Computed values

With r2SCAN-D4/SMD//B3LYP-D4, we obtain for the reaction of the HF2⁻ anion with Hf(OH)3–OHf(OH)3 (model compound for HfO2) that cleaves the Hf–O linkage in water (no further explicit waters, etchant at 1 mol/L, a path on which the metal first binds the new group) (remark: this method missed its lab check; includes the metal's uptake of water; the metal may hold too few waters; with so few waters the separated reactants lie too high, so the etchant seems too reactive; forms with a further bridge, which can be much lower, were left out) a free energy of the pre-reaction complex with respect to the isolated reactants at 25 °C of -6.6 kJ/mol, a relative Gibbs energy of intermediate 1 (bond intact, new group other than H2O on the metal center, 25 °C, separated reactants = 0) of -62.0 kJ/mol, a Gibbs free energy of TS2 (Hf–F bond formation) relative to the separated reactants at 25 °C of -38.0 kJ/mol, a relative free energy of the bond-intact second intermediate bearing a new non-aqua ligand on the metal (25 °C, sum of isolated reactants set to zero) of -109.0 kJ/mol, a ΔG(TS3, H transfer) vs. separated reactants at 25 °C of -50.9 kJ/mol and a Gibbs free energy of the fourth transition state (Hf-O bond cleavage) relative to the separated reactants at 25 °C of -64.7 kJ/mol.
With B2GP-PLYP-D3(BJ)//ωB97X-D3(BJ), we obtain for the gas-phase dissociation ZnH(NEt2) → Zn(NEt2) + H (remark: not checked against measurements) a bond cleavage energy at 0 K of 3.43 eV.